First-principles data

Task: estimate the r²SCAN result for HfZrCN in R3m.
Answer: volume 12.3 Å³ per atom

Task: estimate the r²SCAN result for zirconium nitride (Zr₃N₄) in #63.
Answer: total magnetic moment per atom 0.00 μB/atom